DFT results

polar orthorhombic (Pca21) ZrO2 with uncompensated vacancies on 1.56% of the O sites ((001) film at +2% biaxial strain, Zr32O63 cell, single domain, axis 1 the long one and 3 along the polarization as counted from fluorite) was studied in r2SCAN+rVV10 (remark: not checked against measurements), where its piezoelectric constant d33,f of a clamped film (along its normal) equals -7.63 pm/V.
Pca2₁ ZrO2 with 3.12% Mg on cation sites, compensated by vacancies on 1.56% of O sites (single-domain (001) epitaxial film at +2% in-plane biaxial strain, single Zr31MgO63 SQS, 1 ∥ long axis, 3 ∥ polarization defined relative to the fluorite phase) was studied in r2SCAN+rVV10 (remark: not checked against measurements), where its elastic constant C44 equals 76 GPa, its elastic constant C55 equals 61 GPa and its elastic constant C66 equals 93 GPa.
A freestanding 1.33-nm-thick (111)-oriented thin film of iridium (Ir) [#225] (thickness of 6 atomic planes) was studied in PBEsol + non-self-consistent spin-orbit coupling on rescaled r2SCAN geometries, where its density of states at the Fermi level equals 1.11 states/(eV atom).
An O-site vacancy in zincite (zinc(II) oxide) (charge +1, spin 1/2, about C3v symmetry, nucleus: Zn with 4 O at 1.96 to 1.97 Å, 3.25 Å from the atom with the most spin) was studied in HSE06 (remark: this charge is never the stable one; the isotropic part lacks core polarization), where its isotropic ⁶⁷Zn hyperfine coupling a equals -4.61 MHz and its axial ⁶⁷Zn hyperfine coupling b (A∥ = a + 2b) equals 0.10 MHz.
Within unimolecular rate theory on CCSD(T)//PBE0-D3(BJ), gaseous Al(N(CH3)2)F2 (10 Pa partial pressure, N2 buffer gas at 100 Pa) (remark: the same calculation in ωB97M-V missed its lab check on main-group rates) is found to have a log10 of the total one-step unimolecular decomposition rate in s⁻¹ (100 °C) of -10.4, a log10 of the total one-step unimolecular decomposition rate in s⁻¹ (200 °C) of -5.3, a log10 of the total one-step unimolecular decomposition rate in s⁻¹ (300 °C) of -2.1, a log10 of the total one-step unimolecular decomposition rate in s⁻¹ (400 °C) of 0.3 and a temperature at which the total one-step unimolecular decomposition rate reaches 0.01 s⁻¹ of 300 °C.
An O atom (bonded to 1 In, 1 Ga and 1 Zn; 3.51 Å from the defect) at interstitial H (charge +1; as a hydroxyl; nearest metals In at 2.3 Å, Ga at 2.6 Å, In at 2.6 Å, In at 2.7 Å and Ga at 2.9 Å) in amorphous In-Ga-Zn oxide (In:Ga:Zn = 2:2:1) was studied in r2SCAN (remark: not checked against measurements; a learned potential made the glass; without the cell's charged background, about 0.2 eV higher per unit of positive charge; with the core hole its sign may differ), where its initial-state O 1s binding-energy shift (relative to its element's mean in the defect-free film) equals 0.05 eV and its initial-state O 1s binding-energy shift (relative to the same atom without the defect) equals 0.11 eV.
Within HSE06, a Si vacancy defect near the (001) Si/Si3N4 interface (Si side of interface 2, 1.1 Å in, 2×N + 2×Si bonding) (remark: one site in one model; a metastable level; includes a wider rearrangement of the stack; this method missed its lab check) is found to have a vertical level above valence band of Si (charge 0 to -1) of 1.14 eV, a relaxation energy after the vertical transition (charge 0 to -1) of 0.63 eV, a vertical level above valence band of Si (charge -1 to 0) of 0.01 eV, a relaxation energy after the vertical transition (charge -1 to 0) of 0.51 eV and a mass-weighted displacement ΔQ between the charge states (0/-1) of 3.9 amu^½ Å.
Within optB88-vdW//rev-vdW-DF2, the reaction MoCp2Cl2* + B* → MoCp2Cl* + BCl* on Mo(110) (remark: the same calculation in rev-vdW-DF2 missed its lab check; the barrier may be far too high, as the path may not begin at the reactant's lowest pose) is found to have an activation barrier from the separately adsorbed reactants of 1.58 eV.
Within HSE06-D3(BJ)//r2SCAN+rVV10, the reaction H* + Cl* → HCl(g) (recombinative desorption) at the two atoms of one dimer (Ge-H and Sn-Cl) on clean Ge(001)-(2×1) apart from the reaction site (in-plane supercell area 2.56 nm²) (remark: not checked against measurements; the reference surface relaxed to a lower form) is found to have a reaction energy (to the separated products) of 1.72 eV, a reaction energy (to the adsorbed products, before desorption) of 1.48 eV and a desorption energy of the gaseous product of 0.24 eV.
Within r2SCAN+rVV10, the removal of one surface atom as Ru(g) on RuAl (110) surface, bare before adsorption, with 1.0 × 10¹⁴ Cl atoms/cm² adsorbed (1.00 nm² slab cell) (remark: not checked against measurements; an upper bound; r2SCAN+rVV10's magnetism here may be an artefact) is found to have a removal energy (at the easiest site found, with any ligands taken from the surface) of 7.10 eV.
Si:Sb (Fd-3m, [Sb] = 9.2×10²⁰ cm⁻³, 1.85% of Si sites) (periodic neutral impurities, r2SCAN lattice of the undoped host, spin-orbit coupling neglected) was studied in HSE06 on r2SCAN geometries (remark: this method missed its lab check), where its Fermi level above the valence band edge equals 1.376 eV, its optical effective mass of the electrons equals 0.353 m_e and its unscreened plasma energy equals 1.89 eV.
the gas-phase dissociative electron attachment e⁻ + InMe2(NH3) → InMe2⁻ + NH3 was studied in CCSD(T)//ωB97X-D3(BJ) (remark: not checked against measurements), where its thermochemical threshold energy at 0 K equals -0.81 eV.
One He atom in OH-containing amorphous SiO2 (OH/Si molar ratio 1/6, cell composition Si36O75H6) (at one cell's lowest site, centred 3.2 Å from the nearest atom of the undisturbed glass, closest contacts He to O 3.20 Å and He to O 3.35 Å) was studied in r2SCAN+rVV10 (remark: not checked against measurements; the glass is a bond-switching model), where its solution energy (from the free gas, negative if bound) equals -0.04 eV and its zero-point correction to the solution energy equals 0.01 eV.
gaseous Ni(CO)2(NCMe)⁺ (doublet, cation of: (acetonitrile)dicarbonylnickel) was studied in ωB97X-D3(BJ), where its highest Hirshfeld spin population on one carbonyl ligand equals 0.03 and its Hirshfeld spin population on the acetonitrile ligand equals 0.03.
perovskite BaTiO3 with 1 Ga for Ti and 1 F for O in 8 formula units (lowest arrangement found, stress-free, space group Cm, pseudocubic axes a ≤ b ≤ c) was studied in PBEsol on r2SCAN+rVV10 geometries (remark: this method missed its lab check), where its optical permittivity along a equals 5.89, its optical permittivity along b equals 5.89 and its optical permittivity along c equals 5.35.
an isolated pair of neutral Cd and In atoms (lowest electronic state found, relative to the separate atoms) was studied in scalar-relativistic CCSD(T) (remark: not checked against measurements), where its interaction energy (1.6 Å apart) equals 21.66 eV, its interaction energy (1.8 Å apart) equals 9.467 eV, its interaction energy (2 Å apart) equals 4.098 eV, its interaction energy (2.2 Å apart) equals 1.652 eV, its interaction energy (2.4 Å apart) equals 0.534 eV and its interaction energy (2.6 Å apart) equals 0.037 eV.
Sc-doped wurtzite AlN with Sc on 20.8% of cation sites (σ = 0, single SQS configuration, Al38Sc10N48) was studied in LDA, where its longitudinal sound speed along c at open circuit equals 9.42 km/s.
The Sb–vacancy pair (E center) in c-silicon (charge 0, spin 1/2, about Cs symmetry, nucleus: Si with 4 Si at 2.36 Å, 5.92 Å from the atom with the most spin) was studied in HSE06 (remark: the ground state is unsure; the isotropic part lacks core polarization), where its principal ²⁹Si hyperfine value (smallest in size) equals -9.16 MHz, its principal ²⁹Si hyperfine value (middle in size) equals -9.54 MHz and its principal ²⁹Si hyperfine value (largest in size) equals -15.5 MHz.
Within r2SCAN+rVV10, the reaction [C4H11O3Si]* + Mo(CO)6 → [C4H11O3Si]Mo(CO)5* + CO at a full inhibitor layer of butyltrihydroxysilane (bound by Si(nBu)(OH)3 → SiC4H11O3* + ½ H2; 5.4 per nm²), less one molecule per cell, on bare W(110) (1.48 nm² cell) (remark: not checked against measurements; from a constrained structure, not a true saddle; the reference layer relaxed to a lower form; the top may be a constrained point on the way into the layer) is found to have a transition-state energy (relative to the separated reactants) of 2.12 eV.
Within transition-state theory on CCSD(T)//PBE0-D3(BJ), the gas-phase reaction P(NEtMe)3 + H2O → P(NEtMe)2(OH) + HNEtMe (remark: not checked against measurements; the barrier from the reactants' complex may be much higher) is found to have a log10 of the rate per molecule in s⁻¹ under 100 Pa of the co-reactant (200 °C) of -13.4, a log10 of the rate per molecule in s⁻¹ under 100 Pa of the co-reactant (300 °C) of -10.8 and a log10 of the rate per molecule in s⁻¹ under 100 Pa of the co-reactant (400 °C) of -8.9.
aqueous-phase [Bi(C2H5O7P2)(OH)(H2O)4]− (distorted pentagonal bipyramidal, singlet, ligand bound by 2 phosphoryl O, protonated at alcohol O and phosphoryl O; ligand, in any protonation state: 1-hydroxyethane-1,1-diphosphonate) was studied in ωB97M-V/SMD//B3LYP-D4 with no outer waters, where its intrinsic atomic orbital charge on Bi equals 1.72 e, its intrinsic atomic orbital charge on the 1-hydroxyethane-1,1-diphosphonate ligand equals -2.33 e, its intrinsic atomic orbital charge on the hydroxide ligand equals -0.61 e, its mean intrinsic atomic orbital charge per water ligand equals 0.05 e and its intrinsic atomic orbital charge on the most positive H equals 0.425 e.
The ligand transfer O* + COCl2 → O-COCl* + Cl*, which hands Cl to a top Hf atom (originally bonded to 5 O) on a-HfO2 surface, no adsorbates (1.19 nm² slab cell) was studied in transition-state theory on ωB97M-V//r2SCAN+rVV10 (remark: not checked against measurements; one patch of a glass that a learned potential made), where its log10 of the rate constant of crossing the barrier in s⁻¹ (from the adsorbed state, 150 °C) equals 6.4, its log10 of the rate constant of crossing the barrier in s⁻¹ (from the adsorbed state, 250 °C) equals 7.6 and its log10 of the rate constant of crossing the barrier in s⁻¹ (from the adsorbed state, 350 °C) equals 8.5.
A Zn atom (bonded to 5 O at 1.95 to 2.48 Å) in amorphous multicomponent oxide with In, Ga and Zn cations in a mole ratio of 1:1:4 (quenched sample no. 4, free of defects) was studied in LAK on r2SCAN geometries (remark: such values missed their lab check; a learned potential made the glass; the sign means little, as η is near 1), where its quadrupole coupling C_Q of ⁶⁷Zn equals 9.7 MHz.
the gas-phase dissociative electron attachment e⁻ + GaMe2Ph → GaMe2 + Ph⁻ was studied in ωB97M-V//ωB97X-D3(BJ) (remark: not checked against measurements), where its thermochemical threshold energy at 0 K equals 2.62 eV.
A Zn atom (bonded to 3 O and 1 H; to 4 O without the defect; 2.24 Å from the defect) at an O vacancy holding one H (charge -1; as H on metal; the missing O was bonded to 1 Ga and 2 Zn; nearest metals Ga at 1.8 Å, Zn at 2.3 Å, Zn at 2.7 Å, In at 3.1 Å and Ga at 3.8 Å) in underdense amorphous InGaZnO4 of density 4.75 g/cm³ was studied in HSE06 on r2SCAN geometries (remark: such values missed their lab check; a learned potential made the glass; metals trap two of the electrons, and in HSE06 such forms are almost never as stable as charge +1), where its quadrupole coupling C_Q of ⁶⁷Zn equals 48.6 MHz.
Within r2SCAN+rVV10, Sr4Ti3O10 (Ruddlesden-Popper) (relaxed to zero stress) (remark: not checked against measurements) is found to have an energy relative to 3 perovskite SrTiO3 + 1 rock-salt SrO of -242.3 meV per formula unit.
the splitting of surface-bound NiF into adsorbed nickel and fluorine atoms on Si-terminated NiSi2(111) was studied in harmonic transition-state theory on r2SCAN+rVV10//rev-vdW-DF2 (remark: the same calculation in rev-vdW-DF2 missed its lab check on barriers; the saddle is mainly another motion than the bond's breaking), where its log10 of the forward rate constant in s⁻¹ (200 °C) equals 11.9, its log10 of the forward rate constant in s⁻¹ (300 °C) equals 11.9, its log10 of the forward rate constant in s⁻¹ (400 °C) equals 11.9 and its log10 of the backward rate constant in s⁻¹ (300 °C, per site at unit coverages) equals -2.5.
the gas-phase dissociation InMe2(SiH3)⁻ → InMe(SiH3)⁻ + CH3 was studied in ωB97M-V//ωB97X-D3(BJ) (remark: not checked against measurements), where its dissociation energy at 0 K equals 1.70 eV.
the gas-phase dissociation Cr(acac)3 → Cr(acac)2 + acac (acac: acetylacetonato) was studied in r2SCAN-D4//ωB97X-D3(BJ) (remark: not checked against measurements), where its bond dissociation energy at 0 K equals 3.61 eV.
Within r2SCAN-D4//ωB97X-D3(BJ), gaseous Fe(acac)⁻ (quintet, anion of: (acetylacetonato)iron) is found to have an electronic energy of the septet relative to the quintet of 0.24 eV.
Within scalar-relativistic r2SCAN, an isolated system of one neutral phosphorus atom and one neutral zinc atom (lowest electronic state found, positive when Zn carries the partial positive charge) is found to have a dipole moment (0.5 Å apart) of -0.09 D, a dipole moment (0.6 Å apart) of 3.08 D, a dipole moment (0.7 Å apart) of 1.30 D, a dipole moment (0.8 Å apart) of 0.98 D, a dipole moment (0.9 Å apart) of 0.98 D and a dipole moment (1 Å apart) of 1.11 D.
A Br substitutional on N in beta-silicon nitride [#176] (Wyckoff position 2c, coordinated by 3 Si at an average distance of 1.73 Å) was studied in r2SCAN with HSE06 band edges (remark: a further charge may be stable), where its highest stable charge equals 2 e and its lowest stable charge equals 0.00 e.